{"compound": "an O vacancy with added H near the interface of amorphous SiO2 on amorphous InGaZnO4 (model 2)", "system": "1.3 Å into the amorphous InGaZnO4 from interface 2", "method": "HISS", "remark": "one site in one model; shallow levels aren't counted; the passivant doesn't stay bonded at the defect; its depth differs with its charge", "charge state stable throughout the band gap of amorphous InGaZnO4 [e]": 3}